Calculated properties

[DFT (LDA)] BiO4V (Cmmm): formation energy = -2.0 eV per atom
[DFT (LDA)] Co3Fe2Ni3 (P-4m2), ε_biax = +0.5% in the (001) plane: lattice constant a = 3.480 Å, lattice constant c = 6.765 Å, density = 9.419 g/cm³, mean distance to the nearest neighbour = 2.419 Å, shortest distance from Co to its first shell of neighbours = 2.418 Å, longest distance from Co to its first shell of neighbours = 2.460 Å
[DFT (r2SCAN)] GeIrRuSi (P4mm): formation energy = -0.3 eV per atom
[DFT (r2SCAN)] O6PbSrTi2 (Pmm2) (remark: doubtful): electron effective mass = 0.98 electron masses
[DFT (PBE)] O4SiSn (C2), ε_biax = +3% in the (100) plane: lattice constant a = 5.298 Å, lattice constant b = 9.712 Å, lattice constant c = 9.272 Å, density = 2.936 g/cm³, mean distance to the nearest neighbour = 1.712 Å, shortest distance from Si to its first shell of neighbours = 1.627 Å
[r2SCAN+rVV10] Hf2Se10Zr3 (I4/mmm), under 1.5 GPa pressure (remark: doubtful): density of states within about 0.4 eV of the Fermi level = 0.302 states/eV per atom
[SevenNet-0 (machine-learned potential)] MnNi2P2Sc (Pmn21), ε_biax = +2% in the (001) plane: volume = 13 Å³ per atom
[DFT (PBE)] ZnS (P3m1), -1.2% biaxial strain in the (0001) plane: energy relative to the unstrained cell = 2.994 meV/atom, mean in-plane stress, positive in tension = -1.805 GPa
[DFT (PBEsol)] Fe2MnNi5Pt4 (Pmmm), uniaxial strain ∥ [100]: -2%: lattice constant a = 3.567 Å, lattice constant b = 3.732 Å, lattice constant c = 11.15 Å, density = 13.88 g/cm³, mean distance to the nearest neighbour = 2.536 Å, shortest distance from Mn to its first shell of neighbours = 2.567 Å
[DFT (PBE)] B5P6Sc (Amm2) (remark: doubtful: it includes the strain energy of another functional's geometry): formation energy = 0.2 eV per atom
[DFT (PBE)] SeTe3VW (P3m1) (remark: doubtful: it includes the strain energy of another functional's geometry): formation energy = -0.3 eV per atom
[rVV10] GaN2Sc (R-3m): calculated smallest direct gap = 2.825 eV